Simulation summary

Calculations on (cyclopentadienyl)trimethoxohafnium adsorbed on a full inhibitor layer of acetic acid (bound by AcOH → C2H3O2* + ½ H2; 6.7 per nm²) on clean Cu(111) surface (surface cell area 1.48 nm², p = 10 Pa) with transition-state theory on r²SCAN+rVV10 (remark: not checked against measurements; with estimated vibrations) yield a log10 of the equilibrium fractional coverage by the intact molecule at 250 °C, ignoring reactions of -10.5.